{"formula": "Cd3HgTe4", "sg": "P-4m2", "xc": "r2SCAN meta-GGA", "band edge's slope at 300 K (valence edge at a fixed lattice) [meV/K]": 0.08, "band edge's zero point shift (valence edge at a fixed lattice) [meV]": 17, "band edge's shift at 300 K (valence edge at a fixed lattice) [meV]": 34}
{"formula": "ZrSrN2", "sg": "R-3m", "xc": "r2SCAN meta-GGA", "band edge's slope at 300 K (valence edge at a fixed lattice) [meV/K]": -0.33, "band edge's zero point shift (valence edge at a fixed lattice) [meV]": 61, "band edge's shift at 300 K (valence edge at a fixed lattice) [meV]": -33}
{"formula": "AlGa3O6", "sg": "P-1", "xc": "r2SCAN meta-GGA", "band edge's slope at 300 K (valence edge at a fixed lattice) [meV/K]": 0.39, "band edge's zero point shift (valence edge at a fixed lattice) [meV]": 355, "band edge's shift at 300 K (valence edge at a fixed lattice) [meV]": 413}
{"formula": "Zn2SrO3", "sg": "Immm", "xc": "r2SCAN meta-GGA", "band edge's slope at 300 K (conduction edge at a fixed lattice) [meV/K]": -0.24, "band edge's zero point shift (conduction edge at a fixed lattice) [meV]": -128, "band edge's shift at 300 K (conduction edge at a fixed lattice) [meV]": -166}
{"formula": "tungsten sulfoselenide", "sg": "P-3m1", "xc": "r2SCAN meta-GGA", "band edge's slope at 300 K (conduction edge at a fixed lattice) [meV/K]": -0.17, "band edge's zero point shift (conduction edge at a fixed lattice) [meV]": -25, "band edge's shift at 300 K (conduction edge at a fixed lattice) [meV]": -58}
{"formula": "strontium dialuminate", "sg": "C2/c", "xc": "r2SCAN meta-GGA", "band edge's slope at 300 K (valence edge at a fixed lattice) [meV/K]": 0.68, "band edge's zero point shift (valence edge at a fixed lattice) [meV]": 498, "band edge's shift at 300 K (valence edge at a fixed lattice) [meV]": 617}
{"formula": "AlGaO3", "sg": "R32", "xc": "r2SCAN meta-GGA", "band edge's slope at 300 K (valence edge at a fixed lattice) [meV/K]": 0.29, "band edge's zero point shift (valence edge at a fixed lattice) [meV]": 345, "band edge's shift at 300 K (valence edge at a fixed lattice) [meV]": 385}
{"formula": "alpha-niobium oxyphosphate", "xc": "r2SCAN meta-GGA", "band edge's slope at 300 K (valence edge at a fixed lattice) [meV/K]": 0.41, "band edge's zero point shift (valence edge at a fixed lattice) [meV]": 316, "band edge's shift at 300 K (valence edge at a fixed lattice) [meV]": 385}
{"formula": "BaSr2PbF8", "sg": "I4/mmm", "xc": "r2SCAN meta-GGA", "band edge's slope at 300 K (conduction edge at a fixed lattice) [meV/K]": -1.04, "band edge's zero point shift (conduction edge at a fixed lattice) [meV]": -389, "band edge's shift at 300 K (conduction edge at a fixed lattice) [meV]": -565}
{"formula": "Al2GaAs3", "sg": "Cc", "xc": "r2SCAN meta-GGA", "band edge's slope at 300 K (conduction edge at a fixed lattice) [meV/K]": -0.19, "band edge's zero point shift (conduction edge at a fixed lattice) [meV]": -35, "band edge's shift at 300 K (conduction edge at a fixed lattice) [meV]": -75}
{"formula": "corundum-type Nb2Mg4O9", "xc": "r2SCAN meta-GGA", "band edge's slope at 300 K (valence edge at a fixed lattice) [meV/K]": 0.47, "band edge's zero point shift (valence edge at a fixed lattice) [meV]": 349, "band edge's shift at 300 K (valence edge at a fixed lattice) [meV]": 415}
{"formula": "chalcopyrite zinc tin arsenide", "xc": "r2SCAN meta-GGA", "band edge's slope at 300 K (valence edge at a fixed lattice) [meV/K]": 0.10, "band edge's zero point shift (valence edge at a fixed lattice) [meV]": 12, "band edge's shift at 300 K (valence edge at a fixed lattice) [meV]": 33}
{"formula": "Al3InSb4", "sg": "P-43m", "xc": "r2SCAN meta-GGA", "band edge's slope at 300 K (conduction edge at a fixed lattice) [meV/K]": -0.18, "band edge's zero point shift (conduction edge at a fixed lattice) [meV]": -21, "band edge's shift at 300 K (conduction edge at a fixed lattice) [meV]": -62}
{"formula": "trigonal yttrium oxyfluoride", "xc": "r2SCAN meta-GGA", "band edge's slope at 300 K (conduction edge at a fixed lattice) [meV/K]": -0.44, "band edge's zero point shift (conduction edge at a fixed lattice) [meV]": -358, "band edge's shift at 300 K (conduction edge at a fixed lattice) [meV]": -415}
{"formula": "Sr2YNbO6", "sg": "P21/c", "xc": "r2SCAN meta-GGA", "band edge's slope at 300 K (conduction edge at a fixed lattice) [meV/K]": -0.11, "band edge's zero point shift (conduction edge at a fixed lattice) [meV]": -202, "band edge's shift at 300 K (conduction edge at a fixed lattice) [meV]": -212}
{"formula": "CdMg3Te4", "sg": "P-4m2", "xc": "r2SCAN meta-GGA", "band edge's slope at 300 K (conduction edge at a fixed lattice) [meV/K]": -0.30, "band edge's zero point shift (conduction edge at a fixed lattice) [meV]": -32, "band edge's shift at 300 K (conduction edge at a fixed lattice) [meV]": -106}
{"formula": "Ag2GeS3", "sg": "Cmc21", "xc": "r2SCAN meta-GGA", "band edge's slope at 300 K (conduction edge at a fixed lattice) [meV/K]": -0.14, "band edge's zero point shift (conduction edge at a fixed lattice) [meV]": -44, "band edge's shift at 300 K (conduction edge at a fixed lattice) [meV]": -66}
{"formula": "Mo2TeS3", "sg": "P3m1", "xc": "r2SCAN meta-GGA", "band edge's slope at 300 K (valence edge at a fixed lattice) [meV/K]": 0.01, "band edge's zero point shift (valence edge at a fixed lattice) [meV]": 8, "band edge's shift at 300 K (valence edge at a fixed lattice) [meV]": 10}
{"formula": "ferroelectric lithium tantalate", "xc": "r2SCAN meta-GGA", "band edge's slope at 300 K (valence edge at a fixed lattice) [meV/K]": 0.50, "band edge's zero point shift (valence edge at a fixed lattice) [meV]": 330, "band edge's shift at 300 K (valence edge at a fixed lattice) [meV]": 417}
{"formula": "Al3InP4", "sg": "P-43m", "xc": "r2SCAN meta-GGA", "band edge's slope at 300 K (conduction edge at a fixed lattice) [meV/K]": -0.17, "band edge's zero point shift (conduction edge at a fixed lattice) [meV]": -42, "band edge's shift at 300 K (conduction edge at a fixed lattice) [meV]": -75}
{"formula": "chalcopyrite Ga2AsP", "sg": "I-42d", "xc": "r2SCAN meta-GGA", "band edge's slope at 300 K (conduction edge at a fixed lattice) [meV/K]": -0.18, "band edge's zero point shift (conduction edge at a fixed lattice) [meV]": -24, "band edge's shift at 300 K (conduction edge at a fixed lattice) [meV]": -63}
{"formula": "wurtzite boron phosphide", "sg": "P63mc", "xc": "r2SCAN meta-GGA", "band edge's slope at 300 K (valence edge at a fixed lattice) [meV/K]": 0.04, "band edge's zero point shift (valence edge at a fixed lattice) [meV]": 45, "band edge's shift at 300 K (valence edge at a fixed lattice) [meV]": 51}
{"formula": "AlGa3N4", "sg": "P-43m", "xc": "r2SCAN meta-GGA", "band edge's slope at 300 K (conduction edge at a fixed lattice) [meV/K]": -0.16, "band edge's zero point shift (conduction edge at a fixed lattice) [meV]": -98, "band edge's shift at 300 K (conduction edge at a fixed lattice) [meV]": -122}
{"formula": "AlGa7As8", "sg": "F-43m", "xc": "r2SCAN meta-GGA", "band edge's slope at 300 K (conduction edge at a fixed lattice) [meV/K]": -0.11, "band edge's zero point shift (conduction edge at a fixed lattice) [meV]": -15, "band edge's shift at 300 K (conduction edge at a fixed lattice) [meV]": -40}
{"formula": "BeAg2GeS4", "sg": "I-4", "xc": "r2SCAN meta-GGA", "band edge's slope at 300 K (valence edge at a fixed lattice) [meV/K]": 0.08, "band edge's zero point shift (valence edge at a fixed lattice) [meV]": 53, "band edge's shift at 300 K (valence edge at a fixed lattice) [meV]": 58}
{"formula": "hexagonal GaInO3", "xc": "r2SCAN meta-GGA", "band edge's slope at 300 K (valence edge at a fixed lattice) [meV/K]": 0.47, "band edge's zero point shift (valence edge at a fixed lattice) [meV]": 267, "band edge's shift at 300 K (valence edge at a fixed lattice) [meV]": 339}
{"formula": "Cu3GaAl2Se6", "sg": "C2", "xc": "r2SCAN meta-GGA", "band edge's slope at 300 K (conduction edge at a fixed lattice) [meV/K]": -0.16, "band edge's zero point shift (conduction edge at a fixed lattice) [meV]": -26, "band edge's shift at 300 K (conduction edge at a fixed lattice) [meV]": -62}
{"formula": "Ga3InN4", "sg": "Cm", "xc": "r2SCAN meta-GGA", "band edge's slope at 300 K (valence edge at a fixed lattice) [meV/K]": 0.15, "band edge's zero point shift (valence edge at a fixed lattice) [meV]": 93, "band edge's shift at 300 K (valence edge at a fixed lattice) [meV]": 118}
{"formula": "Mg3ZnSe4", "sg": "P-43m", "xc": "r2SCAN meta-GGA", "band edge's slope at 300 K (valence edge at a fixed lattice) [meV/K]": 0.40, "band edge's zero point shift (valence edge at a fixed lattice) [meV]": 84, "band edge's shift at 300 K (valence edge at a fixed lattice) [meV]": 169}
{"formula": "lanthanum vanadate", "sg": "P4/nbm", "xc": "r2SCAN meta-GGA", "band edge's slope at 300 K (valence edge at a fixed lattice) [meV/K]": 0.60, "band edge's zero point shift (valence edge at a fixed lattice) [meV]": 296, "band edge's shift at 300 K (valence edge at a fixed lattice) [meV]": 403}
{"formula": "Zn2CdMgTe4", "sg": "I-42m", "xc": "r2SCAN meta-GGA", "band edge's slope at 300 K (valence edge at a fixed lattice) [meV/K]": 0.22, "band edge's zero point shift (valence edge at a fixed lattice) [meV]": 29, "band edge's shift at 300 K (valence edge at a fixed lattice) [meV]": 79}
{"formula": "Ag2MgSnS4", "sg": "I-4", "xc": "r2SCAN meta-GGA", "band edge's slope at 300 K (conduction edge at a fixed lattice) [meV/K]": -0.21, "band edge's zero point shift (conduction edge at a fixed lattice) [meV]": -45, "band edge's shift at 300 K (conduction edge at a fixed lattice) [meV]": -86}